The (100) facet of tetragonal Fe₃PtNi₃ (I4mm, no. 107) (t_film = 5.1 Å) was studied in PET-OMat-S (machine-learned potential) (remark: doubtful: the cells may differ in a second way, such as a distortion that only some of them made, so their differences needn't come from the stated change), where its surface energy σ equals 2.20 J m⁻².
Within r2SCAN, rhombohedral Sn₄P₇N (R3, no. 146) is found to have a formation energy of 0.06 eV/atom.
The (10-11) facet of 4H-Ag (t_film = 4.2 Å) was studied in PBEsol, where its density of states within about 0.2 eV of the Fermi energy equals 0.294 states/eV per atom.
Within RS-DDH, the neutral N vacancy (V_N) (site 1 of 8) in monoclinic InGaAl₂N₄ (Pm, no. 6) (cell size N_atoms = 32) (remark: doubtful: the moment doesn't fit the electron count, so bands are partly filled on this k-mesh) is found to have a calculated largest Eg near the Fermi energy of 2.500 eV, a calculated energy gap between occupied and unoccupied states of 0.000 eV, a total spin moment ms of the cell of 0.750 Bohr magnetons and a largest atomic spin magnetic moment of 0.038 Bohr magnetons.
Within PBEsol, the neutral O vacancy (V_O) in trigonal Na₂SO₃ (P-3, no. 147) (36-site supercell, all Δμ = 0 relative to the elemental phases) is found to have a formation enthalpy of 3.98 eV.
A neutral S-on-Se antisite in GaAlSeS (P3m1) (36-atom cell) was studied in DD-r2SCANH+SOC, where its calculated largest Eg near the Fermi energy equals 2.531 eV and its calculated energy gap between occupied and unoccupied states equals 2.531 eV.
Within HSE12, a slab model of the (110) surface of Ca₂PdAu (thickness ≈ 10 Å, Ba substituted for the outermost Ca) is found to have a calculated band-gap energy of 0.00 eV.
tetragonal GdScGe (I4/mmm, no. 139) was studied in rMS-RPBEl, where its density of states within about 0.2 eV of the Fermi energy equals 0.536 states/eV per atom, its spin polarization near the Fermi level equals 47.10 % and its largest atomic spin magnetic moment equals 7.080 Bohr magnetons.
Within r2SCAN+SOC, Zn substituting for Ga in SrIrGaO6 (P312) (1 in 6) (remark: doubtful: it includes the strain energy of another functional's geometry) is found to have a substitutional energy of 2.54 eV.
BaSrCa2Sb2O (I4mm) was studied in r2SCAN+rVV10, where its calculated direct band gap equals 0.938 eV.
A neutral N interstitial (Nᵢ) in monoclinic Sc₆Au₅Ga (C2/m, no. 12) (cell size N_atoms = 36) was studied in r2SCAN, where its maximum atomic displacement in the host lattice equals 0.676 Å.
Within PET-OMAD-S (machine-learned potential), the (11-20) facet of rhombohedral Ca₂LaN₂ (R-3m, no. 166) (t_film = 5.5 Å) is found to have a surface energy σ of 0.87 J m⁻².
Within PBEsol, the neutral As vacancy (V_As) (site 2 of 7) in orthorhombic In₇AlPAs₇ (Pmm2, no. 25) (cell size N_atoms = 32) is found to have an average nearest-neighbor outward relaxation at the defect site of -0.184 Å and a maximum atomic displacement in the host lattice of 1.006 Å.
Within r2SCAN, O substituting for F (O_F) in trigonal InCdGaF₆ (P312, no. 149) (substituted fraction x = 1/18) is found to have a lattice parameter a of 5.570 Å, a cell parameter along the c axis of 5.402 Å, an average distance from the impurity site to its closest neighbour of 1.878 Å and a ΔV/V (per-atom volumes) of -4.921 %.
Within revPBE0, InGaAl8N10 (P4/m) is found to have a calculated band-gap energy of 4.98 eV.
Sc substituting for Sb (Sc_Sb) in rhombohedral SnSb₂Te₄ (R-3m, no. 166) (substituted fraction x = 1/8) was studied in rMS-RPBEl (remark: doubtful: it includes the strain energy of another functional's geometry), where its substitutional energy equals -2.82 eV.
Within PBEsol, Tc substituting for Mn (Tc_Mn) in a sheet of Mn₂CoO₆ (substituted fraction x = 1/8) (remark: doubtful) is found to have a calculated largest Eg near the Fermi energy of 0.412 eV.
Within HSE03+SOC, the (11-20) facet of trigonal HfTi₂C₂N (P3m1, no. 156) (t_film = 9.3 Å) is found to have a density of states within about 0.2 eV of the Fermi energy of 0.279 states/eV per atom.
Within PBEsol, the (001) facet of Li₂WO₄-IV (C2/c, no. 15) (t_film = 12.5 Å) is found to have a VBM depth below vacuum of 7.22 eV.
Na10Pd5S9O (Cm) (close pair) was studied in CHGNet 0.3.0 (machine-learned potential), where its pair interaction energy (negative = attractive) equals -0.052 eV.
Within BEEF-vdW, the neutral Sn vacancy (V_Sn) in rhombohedral SnGe₁₁ (R3, no. 146) (cell size N_atoms = 48) is found to have a density of states within about 0.4 eV of the Fermi energy of 0.175 states/eV per atom.
Within BEEF-vdW, the (110) facet of tetragonal Rh₅Ni (P4/mmm, no. 123) (t_film = 5.7 Å) is found to have a WF of 5.15 eV.
Within r2SCAN, the neutral Ge vacancy (V_Ge) in triclinic Sr₂ZnGeN (P-1, no. 2) (cell size N_atoms = 30) is found to have an average nearest-neighbor outward relaxation at the defect site of 0.182 Å and a maximum atomic displacement in the host lattice of 0.239 Å.
The neutral O vacancy (V_O) (4-fold site) in orthorhombic CdZnGeO₄ (Cmcm, no. 63) (28-site supercell, all Δμ = 0 relative to the elemental phases) was studied in r2SCAN+D3(BJ), where its formation enthalpy equals 3.93 eV.